Simulation summary

orthorhombic RuCo₇ in Amm2 | SevenNet-l3i5 (machine-learned potential) | bulk modulus 137 GPa